DFT results

- orthorhombic PdNiSi₂ [Pmn2₁], ε_biax = +0.5% in the (100) plane: DFT (PBE) lattice parameter a 3.390 Å, lattice constant b 5.467 Å, length of lattice vector c 5.955 Å, ρ_calc 6.659 g/cm3, mean nearest-neighbour (NN) spacing 2.361 Å, min. Si–1NN distance 2.361 Å